DFT results

| crystal | symmetry | case | theory | remark | log10 diffusivity (m²/s, T = 100 °C) | log10 diffusivity (m²/s, T = 400 °C) | log10 diffusivity (m²/s, T = 800 °C) | diffusion activation energy Q (from the slope of the Arrhenius plot at 400 °C) [eV] | log10 of the diffusion pre-exponential factor D_0 (m²/s) at 400 °C |
|---|---|---|---|---|---|---|---|---|---|
| tetragonal copper dialuminide (CuAl₂) | I4/mcm, #140 | Fᵢ diffusion, parallel to [001], where diffusion is fastest | RPBE + harmonic transition-state theory on rescaled r2SCAN geometries and vibrations | not checked against measurements | -10.2 | -8.4 | -7.5 | 0.30 | -6.1 |